Compound; Symmetry; System; Method; Remark; Result
shorted metal/ferroelectric/metal capacitor with a tetragonal PbTiO₃ (001) film (space group P4mm) between a SrO-ended SrRuO₃(001) bottom contact and an Au(001) top contact; -; 17 cation planes, TiO₂-terminated, cubic perovskite SrRuO₃ and fcc Au electrodes strained to the film, abrupt single-domain model, P down after spontaneous switching from P up; LDA on r2SCAN+rVV10 geometries; "not checked against measurements; the top electrode is strained by up to 5.7%; sensitive to the k-mesh; carriers spilled into the film in r2SCAN+rVV10, so barriers and fields reflect a pinned band edge, not the interface"; Ez in the film (+z along the out-of-plane polarization) -3.2 MV/cm
the reaction (Cp)* → cyclo[CCHCHCHCH]* + H* on Si-terminated MnP-type RhSi(011) (axes b < a < c) precovered with 12.6 Si per nm²; -; 1.58 nm² cell; RPBE//rev-vdW-DF2; "not checked against measurements; the surface itself rearranges; the search may have missed a lower arrangement of the layer"; ΔrE for separately adsorbed species -0.31 eV
zincblende gallium arsenide; -; gallium-gallium pair (GaAs–GaAs), charge -1, spin 1/2, about C1 symmetry, nucleus: Ga with 4 As at 2.44 to 2.46 Å, 6.13 Å from the atom with the most spin; HSE06; sensitive to the k-mesh; "Voronoi spin population of the atom 0.028 electrons; l = 0 projected spin population in the atom's PAW sphere 0.004 electrons; integrated p spin density inside the atomic PAW sphere 0.022 electrons; d-projected spin magnetization within the atom's PAW sphere 0.004 electrons"
diamond-cubic Ge; Fd-3m; Ga on Ge's site next to a vacancy of Ge, at the measured lattice, charge 0, spin 1/2, about Cs symmetry, nucleus: Ge with 4 Ge at 2.45 to 2.48 Å, 5.91 Å from the atom with the most spin, mean of 2 alike; PBEsol on HSE06 geometries; sensitive to the k-mesh; Voronoi spin population of the atom 0.019 electrons
HfCp(NMe2)3 adsorbed on bare C54-TiSi2(001); -; coverage 0.64 per nm², intact; r2SCAN+rVV10; "not checked against measurements; partly dissociated, with a bond stretched by over 18%; the thin slab distorts; the surface is metastable, as it has a lower form; at best metastable, as a reacted form is lower in r2SCAN+rVV10"; energy of adsorption, negative when adsorption is favorable -2.17 eV
substitutional Cu on Si sites at the WSi₂(110)/TiN(111) interface (tetragonal WSi₂, N-terminated TiN); -; 0.71 nm² of interface per solute atom, surface cell ratio 4:9, relative rotation 0.2°, residual TiN strain 1.2% / 0.4%; PBEsol; "the same calculation in r2SCAN missed its lab check; an idealized interface, with no sites tried inside the TiN; the fracture surfaces are metastable"; Δ(2γ_int) per solute atom in the Rice-Wang model, solute on the WSi₂ fracture surface (negative = embrittling) -0.14 eV
HfO₂(1̄11) (monoclinic, fluorinated surface, 18.3 F/nm²); -; "reaction Hf(NH2)3* + F* → Hf vacancy + HfF(NH2)3(g) at a top Hf atom (originally bonded to 6 F; already out on the surface, 6.3 Å from its lattice site), 1.31 nm² supercell with the surface rebuilt"; rev-vdW-DF2//r2SCAN+rVV10; "not checked against measurements; the surface has many rebuilt forms, and lower ones may exist; the surface is metastable, as it has a lower form"; ΔE_des of the etch product 3.12 eV
gaseous GeH3(NEt2); -; name: (diethylamino)germane; binary-encounter-Bethe (BEB) theory on G0W0 levels//ωB97X-D3(BJ); not checked against measurements; peak position of the electron-impact ionization cross section 70 eV
the first transition state in the aqueous oxidation of the Si-Si bond of Si(OH)2-Si on an edge of a ten-atom cage cut from silicon and capped with H, as on a (100) face (a cluster model of silicon) by H2O2 with F⁻; -; "3 further explicit waters, etchant at 1 mol/L, its parts already together, multistep oxidation; at this point: Si-F forms"; ωB97M-V/SMD//B3LYP-D4; -; "Wiberg bond index of the Si–Si bond to the leaving group 0.85; q_IAO(central Si) 1.19 e; charge of the departing Si atom in the intrinsic atomic orbital basis -0.07 e; Wiberg index of the developing Si···F bond 0.18"
baddeleyite (zirconia); -; nitrogen-yttrium pair (NO–YZr), charge +1, spin 1/2, on the O site with 3 Zr at a mean 2.09 Å, about C1 symmetry, nucleus: Zr with 6 O at 2.07 to 2.28 Å and 1 N at 2.28 Å, 2.28 Å from the atom with the most spin; PBEsol on HSE06 geometries; "the isotropic part is numerically unsure by about 3 MHz; the isotropic part lacks core polarization"; a_iso(⁹¹Zr) 7.70 MHz
OOH on the (110) surface of molybdenum precovered with 10.7 oxygen atoms per nm²; -; periodic surface cell of 1.12 square nanometres; optB88-vdW//rev-vdW-DF2; "the same calculation in rev-vdW-DF2 missed its lab check on clean surfaces; a bond is so stretched that an adsorbate may be little more than its pieces; a pose with a barely broken bond is lower; includes a transfer of charge that depends on the cell, and is probably overstated; an adsorbed state may be short-lived; the layer has a lower arrangement that the search missed"; formation energy referenced to gas-phase H₂O and H₂ 1.75 eV
hydroxylated monoclinic HfO2(-111), with 2.3 terminal OH and 2.3 bridging OH per nm²; -; "reaction O-H* + O-ZrCl3* → (O)2ZrCl2* + HCl (later ligand exchange; following O-H* + ZrCl4 → O-ZrCl3* + HCl; the grafted Zr is bonded to two O and one OH of the surface), 1.31 nm² cell"; RPBE//r2SCAN+rVV10; "r2SCAN+rVV10 missed its lab check on barriers; a lower path may exist"; "Ea 1.41 eV; reverse activation barrier Ea,r with respect to the adsorbed products 0.17 eV; overall energy barrier including desorption (largest rise from any state to a subsequent one) 1.41 eV"